Computed values

Task: estimate the HSE result for Rb2AsPS4 (space group No. 1).
Answer: theoretical band gap 2.67 eV

Task: estimate the PET-OMAD-S (machine-learned potential) result for NaZnSeH (space group No. 166) (-0.75% biaxial strain in the (11-20) plane).
Answer: volume 17.9 Å³/atom

Task: estimate the HSE result for ordered Hf0.5Zr0.5Ag (space group No. 99).
Answer: elastic constant C13 95.31 GPa, elastic constant C33 148.7 GPa, elastic constant C44 74.02 GPa, Poisson's ratio (Hill average) 0.298, longitudinal speed of sound in a polycrystal 4.299 km/s and transverse speed of sound in a polycrystal 2.307 km/s

Q: What does TM give for SrScZn2Ga2 (space group No. 164) (on the lattice of SrYZn2Ga2)?
A: The density of states within about 0.2 eV of the Fermi level is 0.442 states/eV per atom.